Calculated properties

Task: estimate the PBEsol result for AlN in the NaCl (B1) structure containing 12.5% gallium and 12.5% lutetium on the metal sites (zero external stress, random alloy modelled by one Al36Ga6Lu6N48 SQS) (remark: the same calculation in r2SCAN+rVV10 missed its lab check).
Answer: energy relative to the wurtzite phase 278.1 meV per formula unit

Task: estimate the PBEsol result for strontium and germanium co-doped zinc blende GaN, 12.5 at.% Sr and 12.5 at.% Ge on the cation sublattice (zero external stress, random alloy modelled by one Ga36Sr6Ge6N48 SQS) (remark: not checked against measurements).
Answer: energy relative to the wurtzite phase 4.3 meV per formula unit

Q: What does LDA give for Ca-Hf co-doped h-BN-like Al0.75Sc0.25N (4.17% Ca, 4.17% Hf of cation sites), constrained to be planar (zero external stress, random alloy modelled by one Al32Sc12Hf2Ca2N48 SQS) (remark: not checked against measurements)?
A: The energy relative to the wurtzite phase is 52.3 meV per formula unit.

Task: estimate the r2SCAN result for zinc blende GaN with Sr on 12.5% of the cation sites and Hf on 12.5% of the cation sites (stress-free, one quasi-random Ga36Sr6Hf6N48 cell) (remark: not checked against measurements; sensitive to the k-mesh or electronic state).
Answer: energy relative to the wurtzite phase 40.9 meV per formula unit

Task: estimate the HSE06 on r2SCAN+rVV10 geometries result for Zn-Ge co-doped h-BN-like GaN (16.7% Zn, 16.7% Ge of cation sites), constrained to be planar (zero external stress, random alloy modelled by one Ga32Zn8Ge8N48 SQS) (remark: not checked against measurements).
Answer: energy relative to the wurtzite phase 463.3 meV per formula unit

Q: What does HSE06 on r2SCAN+rVV10 geometries give for Zn-Si co-doped h-BN-like Al0.75Sc0.25N (4.17% Zn, 4.17% Si of cation sites), constrained to be planar (zero external stress, random alloy modelled by one Al32Sc12Si2Zn2N48 SQS) (remark: not checked against measurements)?
A: The energy relative to the wurtzite phase is 128.0 meV per formula unit.

Q: What does r2SCAN+rVV10 give for beryllium and tin co-doped zinc blende AlN, 12.5 at.% Be and 12.5 at.% Sn on the cation sublattice (zero external stress, random alloy modelled by one Al36Be6Sn6N48 SQS) (remark: not checked against measurements)?
A: The energy relative to the wurtzite phase is 4.4 meV per formula unit.

Task: estimate the HSE06 on r2SCAN+rVV10 geometries result for Ca-Ti co-doped h-BN-like Al0.67Sc0.33N (8.33% Ca, 8.33% Ti of cation sites), constrained to be planar (zero external stress, random alloy modelled by one Al24Sc16Ti4Ca4N48 SQS) (remark: not checked against measurements).
Answer: energy relative to the wurtzite phase 55.4 meV per formula unit

Task: estimate the PBEsol result for layered hexagonal (held flat) Zn0.67Mg0.33O with Se on 4.17% of the anion sites (zero external stress, random alloy modelled by one Zn32Mg16O46Se2 SQS) (remark: not checked against measurements).
Answer: energy relative to the wurtzite phase 85.0 meV per formula unit

Task: estimate the r2SCAN result for layered hexagonal ZnO with Sc donors on 12.5% of the cation sublattice and compensating metal-site vacancies on 6.25% of it, flat layers imposed (zero external stress, random alloy modelled by one Zn39Sc6O48 SQS) (remark: not checked against measurements).
Answer: energy relative to the wurtzite phase 47.7 meV per formula unit

Task: estimate the r2SCAN result for zinc blende GaN with Sr on 4.17% of the cation sites and Hf on 4.17% of the cation sites (stress-free, one quasi-random Ga44Sr2Hf2N48 cell) (remark: not checked against measurements).
Answer: energy relative to the wurtzite phase 37.7 meV per formula unit

Task: estimate the r2SCAN+rVV10 result for ZnO in the NaCl (B1) structure containing 8.33% sodium and 8.33% indium on the metal sites (zero external stress, random alloy modelled by one Zn40Na4In4O48 SQS) (remark: this method missed its lab check).
Answer: energy relative to the wurtzite phase 42.1 meV per formula unit

Task: estimate the LDA result for (Si, C)-codoped AlN in the layered hexagonal structure (buckling fixed at zero, 8.33% cation and 8.33% anion substitution, respectively) (zero external stress, random alloy modelled by one Al44Si4C4N44 SQS) (remark: not checked against measurements).
Answer: energy relative to the wurtzite phase 233.8 meV per formula unit